{"formula": "wurtzite ZnO with Co on 8.33% of the cation sites", "case": "stress-free, one quasi-random Zn44Co4O48 cell, single domain", "xc": "HSE", "remark": "not checked against measurements", "C11 [GPa]": 212, "C12 [GPa]": 122, "C13 [GPa]": 105, "C33 [GPa]": 217, "C44 [GPa]": 42}
{"formula": "polar orthorhombic (Pca21) ZrO2 with Ge on 3.12% of the cation sites and Ce on 3.12% of the cation sites", "case": "no applied stress, random alloy modelled by one Zr30GeCeO64 SQS, single-domain, axis convention: 1 the longest axis, 3 parallel to P on the fluorite-referenced branch", "xc": "r2SCAN+rVV10", "remark": "not checked against measurements", "C11 [GPa]": 342, "C22 [GPa]": 378, "C33 [GPa]": 374, "C23 [GPa]": 128, "C13 [GPa]": 105, "C12 [GPa]": 134}
{"formula": "silicon-doped Hf0.25Zr0.75O2 in the polar Pca2_1 phase, Si on 6.25% of cation sites", "case": "no applied stress, random alloy modelled by one Zr23Hf7Si2O64 SQS, single-domain, axis convention: 1 the longest axis, 3 parallel to P on the fluorite-referenced branch", "xc": "GGA-PBEsol", "remark": "not checked against measurements; a more distorted form of the stress-free polar phase is lower", "C11 [GPa]": 296, "C22 [GPa]": 364, "C33 [GPa]": 363, "C23 [GPa]": 133, "C13 [GPa]": 94, "C12 [GPa]": 124}
{"formula": "polar orthorhombic (Pca21) Hf0.5Zr0.5O2 with Y on 9.38% of the cation sites and V on 9.38% of the cation sites", "case": "no applied stress, random alloy modelled by one Hf13Zr13Y3V3O64 SQS, single-domain, axis convention: 1 the longest axis, 3 parallel to P on the fluorite-referenced branch", "xc": "LDA", "remark": "not checked against measurements", "C11 [GPa]": 318, "C22 [GPa]": 360, "C33 [GPa]": 364, "C23 [GPa]": 134, "C13 [GPa]": 110, "C12 [GPa]": 126}
{"formula": "polar orthorhombic ZrO2 (space group 29) with cation-site Ho at 12.5% and compensating O vacancies on 3.12% of the O sublattice", "case": "no applied stress, random alloy modelled by one Zr28Ho4O62 SQS, single-domain, axis convention: 1 the longest axis, 3 parallel to P on the fluorite-referenced branch", "xc": "r2SCAN+rVV10", "remark": "not checked against measurements; a more distorted form of the stress-free polar phase is lower", "C11 [GPa]": 342, "C22 [GPa]": 364, "C33 [GPa]": 375, "C23 [GPa]": 132, "C13 [GPa]": 119, "C12 [GPa]": 145}
{"formula": "La-doped ferroelectric HfO2 (Pca21, 12.5% cation substitution, 3.12% of O sites vacant for charge compensation) with dopants filling adjacent (001) cation planes one after another", "case": "fully relaxed Hf28La4O62 supercell, single-domain, x_1 along the long axis and x_3 along P, with P referenced to fluorite", "xc": "GGA-PBEsol", "remark": "not checked against measurements; the polar phase is strongly distorted", "C11 [GPa]": 352, "C22 [GPa]": 379, "C33 [GPa]": 345, "C23 [GPa]": 128, "C13 [GPa]": 115, "C12 [GPa]": 141}
{"formula": "ferroelectric orthorhombic Hf0.5Zr0.5O2 (space group Pca21) with 3.12% of the anion sites occupied by N and 3.12% by F", "case": "no applied stress, random alloy modelled by one Hf16Zr16O60N2F2 SQS, single-domain, axis convention: 1 the longest axis, 3 parallel to P on the fluorite-referenced branch", "xc": "r²SCAN", "remark": "not checked against measurements", "C11 [GPa]": 373, "C22 [GPa]": 402, "C33 [GPa]": 404, "C23 [GPa]": 134, "C13 [GPa]": 108, "C12 [GPa]": 142}